Computed values

Q: What does r2SCAN meta-GGA give for LiAsTeO6 [P42nm, No. 102]?
A: The r2SCAN high-frequency relative permittivity is 4.23.

Task: estimate the DFT (PBEsol) result for TaRu3C [Pm-3m, No. 221].
Answer: computed band gap 0.00 eV

Q: What does r2SCAN meta-GGA give for Ir15Ga16 [Cmmm, No. 65]?
A: The D_calc is 15.19 g/cm3, the ΔE vs. competing phases is -2 meV atom⁻¹, the atomisation energy per atom is 5.36 eV per atom and the DOS at the Fermi level is 0.20 per eV per atom.

Task: estimate the r2SCAN meta-GGA result for Pr2TeSe2 [Pnma].
Answer: D_calc 6.41 g/cm3 and ΔE vs. competing phases -1 meV atom⁻¹

Q: What does r2SCAN meta-GGA give for the (112) facet of MgPt2Sn3 [P-4m2, No. 115]?
A: The E_vac − E_F is 4.42 eV.

Q: What does r2SCAN meta-GGA give for Ho2ZrRu2Si3 [Cmcm, No. 63]?
A: The bulk modulus is 132 GPa.

Task: estimate the r²SCAN+rVV10 result for Th3N4 (thorium(IV) nitride) [R-3m, No. 166].
Answer: total magnetic moment per atom 0.00 μ_B/atom

Q: What does r²SCAN+U+rVV10 give for Cu3O2(O2) [P21/c]?
A: The computed lowest direct bandgap is 1.50 eV.

Q: What does the study of doping limits (r²SCAN+rVV10, against HSE06's band edges) give for Li12HgCd5S12 [P-42m, No. 111]?
A: The CBM energy minus n-type Fermi-level pinning energy is 1.01 eV, the Fermi-level limit for hole doping, measured upward from the top of the valence band is 0.89 eV and the lower of the n-type and p-type doping limits is 0.89 eV.

Task: estimate the HSE06 hybrid DFT result for (VO)2(SeO3)3 [P21/c, No. 14].
Answer: computed band gap 3.33 eV

Q: What does r2SCAN meta-GGA give for La3Bi5O12 [C2/m, No. 12]?
A: The total magnetic moment per atom is 0.00 μ_B/atom.

Q: What does r2SCAN meta-GGA give for RbK2Tl2In2I7 [I4/mmm, No. 139]?
A: The computed band gap is 2.09 eV.

In the lab, TaO2F (Pm-3m) shows an optical gap of 4.1 eV (powder, diffuse reflectance).
Task: estimate the HSE06 hybrid DFT result for TaO2F (tantalum dioxyfluoride) [P3121, No. 152].
Answer: computed lowest direct bandgap 4.86 eV, computed band gap including spin-orbit coupling 4.59 eV, D_calc 6.43 g/cm3 and ΔE vs. competing phases -60 meV atom⁻¹

Task: estimate the derived from HSE06, and from the study of self-trapping (r²SCAN, with the carrier's self-interaction removed), with any spin-orbit correction result for NaAlO2 [Pna21].
Answer: computed E_g (incl. any SOC shift) − STH level depth 3.72 eV

Task: estimate the r2SCAN meta-GGA result for Ta19Nb4Pb2 [P4/mmm, No. 123].
Answer: surface energy weighted by Wulff facet area fractions 0.83 J/m², relative area of the most exposed facet family in the Wulff construction 76 %, flatness of the crystal's equilibrium form 5.63, Wulff shape elongation 1, sphericity of the Wulff shape 0.58 and energy of formation for a particle 5 nanometres in size 0.229 eV per atom

Task: estimate the r2SCAN meta-GGA result for Ta2Co3Ge [P63/mmc, No. 194].
Answer: v_F (rms) 1.56 10⁵ m/s, ω_p,a 2.20 eV, plasma frequency along the b axis 2.20 eV and c-axis plasma frequency 1.99 eV

Task: estimate the r2SCAN meta-GGA result for FeCoPt [Imm2, No. 44].
Answer: E_form -0.20 eV per atom

Task: estimate the PBEsol, with faces that a learned potential relaxed and DFT didn't result for Ir3Ge7 [Im-3m].
Answer: nanoparticle formation energy ΔE_f at a size of 5 nm, using slab models relaxed only with a machine-learned interatomic potential -0.138 eV per atom

Task: estimate the HSE06 hybrid DFT result for Ca2MnZr3O9 [P-3, No. 147].
Answer: computed band gap 4.90 eV

Task: estimate the r2SCAN meta-GGA result for VW4As [I4/mmm, No. 139].
Answer: V/N 16.7 Å³/atom

Task: estimate the r2SCAN meta-GGA result for a neutral Ba vacancy in Ba4Ir3Si20 [Pm-3n, No. 223] (Ba-rich).
Answer: E_form 2.69 eV

Task: estimate the r2SCAN meta-GGA result for the (130) surface of Tb15PdP14 [I4/m].
Answer: E_vac − E_F 3.65 eV

Q: What does r2SCAN meta-GGA give for Th2Ni2Bi [P4/mbm, No. 127]?
A: The E_form is -0.54 eV per atom.

Q: What does r2SCAN meta-GGA give for BaLuHO2 [P212121]?
A: The G is 49 GPa and the Young modulus is 123 GPa.